PET-MAD-S 1.6 (machine-learned potential) predicts that Cu2ClBr (P3m1) (+1.6% biaxial strain in the (0001) plane) has a ΔE vs. the undeformed cell of 2.521 meV atom⁻¹ and a mean biaxial stress (tension positive) of 1.203 GPa.

DFT-PBE gives Zn6S3Te2Se (No. 157) a Debye temperature derived from elastic moduli of 272.2 K.